We ran PW91 on Mn4CdZnS8 [F-43m] (remark: doubtful: it includes the strain energy of another functional's geometry) and found that its enthalpy of mixing ΔH_mix from the Fd-3m end members ZnMn2S4 and CdMn2S4 is 44.08 meV/atom.